Calculations on AcSCl (space group F-43m) with r2SCAN yield a bulk modulus of 59 GPa. Calculations on the (001) surface plane of Ba5Ge3 (space group I4/mcm) with r2SCAN yield a work function of 3.00 eV.